DFT results

* MgHgO2 in R-3m, +1% uniaxial strain along [1-100]: DFT-PBEsol elastic strain energy 0.408 meV per atom, tension-positive uniaxial stress 1.216 GPa
* MoTe2 in P-6m2, ε_biax = +3% in the (0001) plane: DFT (LDA) elastic strain energy 20.74 meV per atom, direction-averaged in-plane stress σip (positive for tension) 4.031 GPa
* orthorhombic CuGeO3, ε_biax = -0.5% in the (001) plane: MACE-MPA-0+D3(BJ) (machine-learned potential) (remark: not the ground state) elastic strain energy 0.272 meV per atom, direction-averaged in-plane stress σip (positive for tension) -0.727 GPa
* HfPtSi in F-43m, +2% uniaxial strain along [001]: DFT-r2SCAN elastic strain energy 3.379 meV per atom, tension-positive uniaxial stress 2.917 GPa
* Ba5Ta4O15 in P-3m1, uniaxial strain ε = -0.8% along [1-100]: PET-OMat-S (machine-learned potential) elastic strain energy 0.516 meV per atom, tension-positive uniaxial stress -1.421 GPa
* K2TeBr4I2 in I4/m, ε_biax = +3% in the (001) plane: DFT-PBEsol elastic strain energy 2.156 meV per atom, direction-averaged in-plane stress σip (positive for tension) 0.288 GPa
* ordered Cs0.5K0.5MgSb0.25As0.75 in I4mm, ε_biax = +1.5% in the (001) plane: optB88-vdW elastic strain energy 2.112 meV per atom, direction-averaged in-plane stress σip (positive for tension) 0.737 GPa
* SnSi5 in I-4m2, uniaxial strain ε = +3.6% along [110]: PET-OMAD-S (machine-learned potential) elastic strain energy 7.087 meV per atom, tension-positive uniaxial stress 2.986 GPa
* A15 W, ε_biax = +1.2% in the (110) plane: EAM (force field) elastic strain energy 4.378 meV per atom, direction-averaged in-plane stress σip (positive for tension) 3.940 GPa
* SiC in I212121, ε_biax = +0.5% in the (001) plane: Tersoff (force field) (remark: doubtful: it relaxed to a cell whose proportions differ from the given one's by over 8%) elastic strain energy 0.604 meV per atom, direction-averaged in-plane stress σip (positive for tension) 1.723 GPa
* Li6YLuAs4 in C2/m, ε_biax = +1% in the (100) plane: DFT-r2SCAN elastic strain energy 1.612 meV per atom, direction-averaged in-plane stress σip (positive for tension) 1.483 GPa
* LiSc2NbO6 in R3, +4.5% biaxial strain in the (0001) plane: DFT (LDA) elastic strain energy 42.66 meV per atom, direction-averaged in-plane stress σip (positive for tension) 13.17 GPa